At the DFT-r2SCAN level, Ag1 Al1 O8 Si3 (P-1) shows a one-dimensional √⟨u²⟩ for Ag at 0 K of 5.4 pm and a one-dimensional √⟨u²⟩ for Ag at 300 K of 17.2 pm.

According to DFT-r2SCAN, Ba1 Cu2 O2 (I41/amd) has a one-dimensional √⟨u²⟩ for O at 0 K of 6.4 pm, a one-dimensional √⟨u²⟩ for O at 300 K of 12.1 pm, a one-dimensional √⟨u²⟩ for Cu at 0 K of 5.2 pm, a one-dimensional √⟨u²⟩ for Cu at 300 K of 12.6 pm, a one-dimensional √⟨u²⟩ for Ba at 0 K of 4.0 pm and a one-dimensional √⟨u²⟩ for Ba at 300 K of 10.5 pm.

According to DFT-r2SCAN, Al3 As2 Cu1 Se2 (P-4m2) has a one-dimensional √⟨u²⟩ for Se at 0 K of 4.2 pm and a one-dimensional √⟨u²⟩ for Se at 300 K of 9.3 pm.

At the DFT-r2SCAN level, lithium aluminum molybdate (P-1) shows a one-dimensional √⟨u²⟩ for Li at 0 K of 9.3 pm, a one-dimensional √⟨u²⟩ for Li at 300 K of 13.9 pm, a one-dimensional √⟨u²⟩ for O at 0 K of 6.1 pm, a one-dimensional √⟨u²⟩ for O at 300 K of 10.9 pm, a one-dimensional √⟨u²⟩ for Al at 0 K of 4.4 pm and a one-dimensional √⟨u²⟩ for Al at 300 K of 8.1 pm.

According to DFT-r2SCAN, AgIn5Te4Se4 (P-42m) (remark: By 300 K the gap moves by over half of itself, which is too much for a theory of second order) has a one-dimensional √⟨u²⟩ for Te at 0 K of 4.3 pm and a one-dimensional √⟨u²⟩ for Te at 300 K of 13.2 pm.

At the DFT-r2SCAN level, In6 O12 W1 (R-3) shows a one-dimensional √⟨u²⟩ for O at 0 K of 5.6 pm, a one-dimensional √⟨u²⟩ for O at 300 K of 8.2 pm, a one-dimensional √⟨u²⟩ for In at 0 K of 3.4 pm, a one-dimensional √⟨u²⟩ for In at 300 K of 7.0 pm, a one-dimensional √⟨u²⟩ for W at 0 K of 2.7 pm and a one-dimensional √⟨u²⟩ for W at 300 K of 5.8 pm.

According to DFT-r2SCAN, tetragonal strontium molybdate(VI) has a one-dimensional √⟨u²⟩ for O at 0 K of 6.2 pm, a one-dimensional √⟨u²⟩ for O at 300 K of 10.4 pm, a one-dimensional √⟨u²⟩ for Sr at 0 K of 4.0 pm, a one-dimensional √⟨u²⟩ for Sr at 300 K of 8.5 pm, a one-dimensional √⟨u²⟩ for Mo at 0 K of 3.6 pm and a one-dimensional √⟨u²⟩ for Mo at 300 K of 7.9 pm.

At the DFT-r2SCAN level, B2 Ba2 Mg1 S6 (C2/m) shows a one-dimensional √⟨u²⟩ for B at 0 K of 6.1 pm, a one-dimensional √⟨u²⟩ for B at 300 K of 9.9 pm, a one-dimensional √⟨u²⟩ for Mg at 0 K of 6.8 pm, a one-dimensional √⟨u²⟩ for Mg at 300 K of 13.5 pm, a one-dimensional √⟨u²⟩ for S at 0 K of 5.7 pm and a one-dimensional √⟨u²⟩ for S at 300 K of 11.5 pm.

At the DFT-r2SCAN level, BS2 (P21/c) shows a one-dimensional √⟨u²⟩ for B at 0 K of 6.5 pm, a one-dimensional √⟨u²⟩ for B at 300 K of 13.6 pm, a one-dimensional √⟨u²⟩ for S at 0 K of 6.2 pm and a one-dimensional √⟨u²⟩ for S at 300 K of 15.3 pm.

According to DFT-r2SCAN, ordered MgTe0.5S0.5 (I-42d) has a one-dimensional √⟨u²⟩ for Mg at 0 K of 6.1 pm, a one-dimensional √⟨u²⟩ for Mg at 300 K of 12.3 pm, a one-dimensional √⟨u²⟩ for S at 0 K of 5.5 pm, a one-dimensional √⟨u²⟩ for S at 300 K of 11.0 pm, a one-dimensional √⟨u²⟩ for Te at 0 K of 4.3 pm and a one-dimensional √⟨u²⟩ for Te at 300 K of 11.7 pm.

According to DFT-r2SCAN, ordered In0.25Al0.75As (P-43m) has a one-dimensional √⟨u²⟩ for Al at 0 K of 5.2 pm, a one-dimensional √⟨u²⟩ for Al at 300 K of 9.2 pm, a one-dimensional √⟨u²⟩ for As at 0 K of 4.1 pm, a one-dimensional √⟨u²⟩ for As at 300 K of 8.7 pm, a one-dimensional √⟨u²⟩ for In at 0 K of 4.0 pm and a one-dimensional √⟨u²⟩ for In at 300 K of 9.7 pm.

According to DFT-r2SCAN, Ag1 Cd1 Cu1 Se4 Si1 (I-4) has a one-dimensional √⟨u²⟩ for Si at 0 K of 4.9 pm, a one-dimensional √⟨u²⟩ for Si at 300 K of 9.8 pm, a one-dimensional √⟨u²⟩ for Cu at 0 K of 5.6 pm, a one-dimensional √⟨u²⟩ for Cu at 300 K of 15.0 pm, a one-dimensional √⟨u²⟩ for Se at 0 K of 4.5 pm and a one-dimensional √⟨u²⟩ for Se at 300 K of 11.6 pm.